[PBEsol ΔSCF on r2SCAN geometries] monoclinic ZrO2 (P2_1/c), Ca–C complex (Ca_Zr–C_O), charge -2, on the O site with 3 Zr at 2.05 to 2.16 Å, atom: Ca with 6 O at 2.20 to 2.38 Å, part of the defect (remark: such values missed their lab check, which had only other elements): core-level Ca 2p binding-energy shift (relative to Ca on Zr's site at charge -2) = 0.25 eV